When Ca3ZnO [Pm-3m] is calculated with r2SCAN, the bulk modulus is 52 GPa. We ran r2SCAN on orthorhombic Tm2Ir3Ga9 [No. 63] and found that its volume is 16 Å³ per atom.